| Crystal | Space group | System | Functional | Remark | Result |
|---|---|---|---|---|---|
| α-quartz SiO₂ | P3₂21 | copper interstitial, charge +2, spin 1/2, about C1 symmetry, nucleus: O with 2 Si at 1.65 to 1.67 Å and 1 Cu at 2.23 Å, 2.23 Å from the atom with the most spin | HSE06 | the sign means little, as η is near 1 | ¹⁷O C_Q 4.68 MHz; nuclear quadrupole coupling asymmetry η 0.90 |
| interstitial H in amorphous Ga2O3 | - | Fermi level at the conduction band minimum, against ½H2 | DD-PBE0 | a learned potential made the glass; the activation energy is too high, to judge by measurements | SD over samples of E_f,min + E_m,LR, q = +1 0.09 eV |
| Zr3O | R-3c | r2SCAN structure | PBEsol | - | v_F (Fermi-surface average) 2.85 ×10⁵ m/s |
| Si | - | cobalt at a substitutional site, charge -1, spin 1, about Cs symmetry | PBEsol on HSE06 geometries | - | net unpaired spin on all cobalt atoms combined 1.02 electrons; net unpaired spin on all silicon atoms combined 0.98 electrons |